Simulation summary

Compound; Space group; Case; Theory; Result; measured
CsKMg(CO3)2; R-3m, #166; -; HSE06+D3; theoretical Eg 5.91 eV; -
AlP region 0.7 µm thick with a doping level of 1 × 10¹⁵ cm⁻³; -; -; DFT (PBEsol); excess energy over the binary phases 0.0 meV per atom; -
L12 LaPd3; -; -; r2SCAN meta-GGA; "density ρ 10.25 g/cm^3; E_compound − E_competing phases -60 meV per atom; cohesive energy per atom 4.88 eV per atom; Fermi-level density of states 0.23 per eV per atom"; -
Rb2RaH4; I-42d, #122; -; HSE06 hybrid DFT; theoretical lowest direct bandgap 3.94 eV; -
N-doped Cu2O (10^16.1 cm⁻³) grown at 860 °C with an anion share of 1; -; -; our DFT code (r2SCAN); "log10 of the free hole concentration p in cm⁻³ 20.23; acceptor level above the valence band maximum 0.160 eV; common logarithm of the compensating charge per cubic centimetre 15.97; log₁₀ solid solubility (cm⁻³) 16.64; solute supersaturation Δμ -0.122 eV"; -
TlNbF6; R-3; -; r2SCAN meta-GGA; magnetization M 0.00 Bohr magnetons per atom; -
AcSnI; C2/m, #12; -; r2SCAN+rVV10; "density ρ 6.60 g/cm^3; cohesive energy per atom 4.08 eV per atom; Fermi-level density of states 0.311 per eV per atom"; -
Cs2Cd3Te4; Ibam, #72; -; HSE06 hybrid DFT; theoretical lowest direct bandgap 2.45 eV; band gap 2.45 eV (direct)
BeCo2O4; Fd-3m, #227; -; r2SCAN meta-GGA; magnetization M 0.00 Bohr magnetons per atom; -
Ga-doped 4H-SiC (10^20 cm⁻³) grown at 2150 °C with an anion share of 0.8; -; -; VASP (PBEsol with hybrid band edges); "acceptor level above the valence band maximum 0.454 eV; log₁₀ solid solubility (cm⁻³) 19.26; solute supersaturation Δμ 0.574 eV"; -
NaYO2; R-3m; -; r2SCAN meta-GGA; static relative permittivity εr screening a point charge 13.1; -
LiPt3; Pm-3m, #221; (111) surface plane; DFT (PBE); work function Φ 4.93 eV; -
lithium disilicate; Pbcn, #60; -; r2SCAN meta-GGA; theoretical lowest direct bandgap 6.25 eV; -
scandium monogermanide; Cmcm, #63; -; r2SCAN meta-GGA; V/N 19.1 Å^3/atom; -
UBi; Pm-3m; -; r2SCAN+rVV10; "elongation of the Wulff polyhedron 1; ECS flatness 1; Wulff-averaged surface energy 0.71 J/m^2; ΔEf (5 nm particle) -0.086 eV per atom; sphericity of the Wulff shape 0.90; A({100})/A_total from the Wulff construction 0.0 %"; -
Co2FeGe; Fm-3m; -; DFT-LDA; magnetization M 1.25 Bohr magnetons per atom; saturation moment per atom 1.43 μB (L2_1)